DFT results

transition-state theory on optB88-vdW//r2SCAN+rVV10 (no better than guessing on published processes) predicts that the initial uptake of dicarbonyl(methylcyclopentadienyl)(nitrosyl)molybdenum with no inhibitor on amorphous MoO₃ slab model of molybdenum native oxide with 4.1 OH/nm² compared to an amorphous SiO₂ slab with 4.1 OH/nm² (precursor partial pressure 10 Pa) (remark: r2SCAN+rVV10 missed its lab check on sticking probabilities; first steps on ideal surfaces, not a film's selectivity; one patch of a glass that a learned potential made; the slab has a lower form; this approach missed its lab check on selectivity; uptake on oxidised Mo is rough) has a log10 of the uptake rate on oxidised Mo over that on SiO2 (250 °C) of 8.0 and a log10 of the uptake rate on oxidised Mo over that on SiO2 (350 °C) of 7.1.